DFT results

Calculations on Sr2MgNSb [P4/mmm] with LDA (remark: doubtful: the cell and its end members may not have kept one structure) yield an energy of mixing from Sr3NSb and Mg3NSb in the Pm-3m structure of 15.15 meV/atom.